Calculated properties

With r2SCAN+rVV10, we obtain for a Cu (111)/Ti-ended Ti₃SiC₂ (0001) stack a work of separation of 4.19 J/m², a work of adhesion (at most twice the metal's surface energy) of 3.71 J/m², a contact angle of 0 degrees and a spacing of 2.30 Å.

With r2SCAN+rVV10, we obtain for the PtSn (101̄1) (P6₃/mmc)/GeSe (100) (Pnma) interface (remark: this method failed a lab check: work of separation) a work of separation of 1.25 J/m².

Calculations on Cr3Si on F-terminated diamond(110) with r2SCAN yield an interface energy of -1.56 J/m².

With HSE06 with spin–orbit coupling, we obtain for a Cd₀.₅₆₂₅Zn₀.₄₃₇₅Se/In₀.₂₅Ga₀.₇₅As₀.₂₅P₀.₂₅Sb₀.₅ heterostructure on a (110) InP substrate (remark: this method failed a lab check: barrier for electrons) an electron barrier from the first layer into the second of 0.377 eV.

Calculations on a RuAl (110)/Y₂SiO₅ (1̄11) stack with r2SCAN+rVV10 yield a spacing of 1.77 Å.

Calculations on a film of V₂AlC (0001) (P6₃/mmc) on NdSF (001) (P4/nmm) with r2SCAN+rVV10 with HSE06 band edges (remark: this method failed a lab check: a barrier's change between two metals on one substrate; 4f levels left out) yield an electron barrier of -0.25 eV and a hole barrier of 2.30 eV.

With r2SCAN, we obtain for Zr in place of Co at the interface of CoSi2(001) on Si(001), sevenfold (0.84×10¹⁴ per cm²) (remark: another sort of site lies lower; an idealized interface; this method failed its lab check) a shift of the electron barrier (doped less clean) of -0.15 eV.

Calculations on NbPt2 on α-Ga2O3(0001) with r2SCAN yield an interface energy of 1.65 J/m².

With r2SCAN+rVV10, we obtain for the La₂O₃ (0001) (P3̄m1)/ML MoTe₂ interface (remark: this method missed its lab check) a static permittivity of the film along the normal of 25.1.

With r2SCAN+rVV10, we obtain for the Pt₂Si (112) (I4/mmm)/Ge₂Sb₂Te₅ (0001) (P3̄m1) interface (remark: this method failed a lab check: work of separation) a work of separation of 0.84 J/m².

Calculations on Pnna BiTaO4(010) on Pnma YScO3(110) with r2SCAN+rVV10 yield a work of separation of 1.31 J/m², a shortest distance across of 2.19 Å and an interface dipole of 0.17 eV.

Calculations on Ti3Pt on AlGaSb2(110) with r2SCAN yield an interface energy of 0.34 J/m².

With r2SCAN with HSE06 band edges, we obtain for Ge (001) covered by Hf₂Si an electron barrier of 0.38 eV and a hole barrier of 0.27 eV.

Calculations on a CdSe₀.₄₃₇₅S₀.₅₆₂₅/Mg₀.₃₁₂₅Hg₀.₆₈₇₅S heterostructure on a (001) InP substrate with HSE06 with spin–orbit coupling yield an electron barrier from the first layer into the second of -0.401 eV, a hole barrier from the first layer into the second of 0.004 eV, a calculated first layer's gap of 1.697 eV and a calculated second layer's gap of 1.300 eV.

Calculations on ML ZrNCl in contact with Re (101̄0) with r2SCAN+rVV10 with HSE06 band edges (remark: this method failed a lab check: a barrier's change between two contacts, against spectra) yield an electron barrier of 0.094 eV and a hole barrier of 2.787 eV.

Calculations on the LiPd (101̄1) (P6̄m2)/ScRh₃ (111) (Pm3̄m) interface with r2SCAN+rVV10 yield a work of separation of 2.91 J/m², a shortest distance across of 2.43 Å and a contact potential of -0.60 eV.

Calculations on the ZrO₂ (001) (P4₂/nmc)/TaC (100) (Fm3̄m) interface with r2SCAN+rVV10 (remark: an idealized interface; this method failed its lab check) yield an inverse interface capacitance with frozen ions of -1.2 m²/F and an added equivalent oxide thickness with frozen ions of -0.4 Å.

Calculations on O-terminated diamond (110) covered by GdB₂ with r2SCAN yield an interface energy of -4.83 J/m².

With r2SCAN+rVV10, we obtain for R-3m MoB2(01-12) on P-6m2 InSe(0001) a shortest distance across of 2.58 Å and an interface dipole of -0.25 eV.

Calculations on R-3c AlF3(11-20) on P63/mmc Ru(10-10) with r2SCAN+rVV10 (remark: an idealized interface; this method failed its lab check) yield an inverse interface capacitance with relaxed ions of -7.1 m²/F and an added equivalent oxide thickness with relaxed ions of -2.5 Å.

With r2SCAN+rVV10, we obtain for a Cu (001)/polar orthorhombic hafnia-type ZrO₂ (210) stack (remark: this method failed a lab check: a work of adhesion's change between two substrates) a work of separation of 1.17 J/m², a work of adhesion (at most twice the metal's surface energy) of 1.17 J/m² and a contact angle of 115 degrees. Measurements on Cu on ZrO2 find a work of adhesion of 0.65 J/m² (liquid metal).

Calculations on the Bi₂OS₂ (001) (P4/nmm)/InGa₃N₄ (010) (Cm) [wurtzite (11-20)] interface with r2SCAN+rVV10 yield a work of separation of 1.25 J/m², a shortest distance across of 2.48 Å and an interface dipole of 0.01 eV.

With r2SCAN, we obtain for a-Ca₂Y₂O₅ on a GaN substrate (remark: a learned potential made the glass) an insulator density of 3.921 g/cm³ and an insulator's optical permittivity of 3.492.

With r2SCAN with HSE06 band edges, we obtain for PdGa on SiGe(110) (remark: this method failed its lab check) an electron barrier of 0.80 eV and a hole barrier of 0.23 eV.